Compound & Theory & Remark & Energy of substitutional H relative to the lowest-energy H configuration there [eV] & Relative energy of interstitial H, referenced to the most stable H state there [eV] \\
\hline
H diffusion in bulk fcc Rh & r2SCAN & this method missed its lab check & 1.33 & 0.00 \\